Compound, Space group, Functional, Result
Bi3 In1 Se8 Sn2, C2/m, r2SCAN+rVV10, mean Bader basin volume (Bi) 23.8 Å³; mean Bader basin volume (In) 17.4 Å³; mean Bader basin volume (Sn) 25.8 Å³; mean Bader basin volume (Se) 31.9 Å³
Cr2 O6 V1, Pbcn, r2SCAN+U, mean Bader basin volume (Cr) 7.2 Å³; mean Bader basin volume (V) 6.2 Å³; mean Bader basin volume (O) 10.9 Å³
C6H15BrN2O4, P2_1, r2SCAN+rVV10, mean Bader basin volume (C) 7.4 Å³; mean Bader basin volume (H) 4.8 Å³; mean Bader basin volume (O) 17.1 Å³; mean Bader basin volume (N) 12.3 Å³; mean Bader basin volume (Br) 41.1 Å³
Ni3 Pd1 Se8, C2/m, r2SCAN+rVV10, mean Bader basin volume (Ni) 10.3 Å³; mean Bader basin volume (Pd) 15.1 Å³; mean Bader basin volume (Se) 24.1 Å³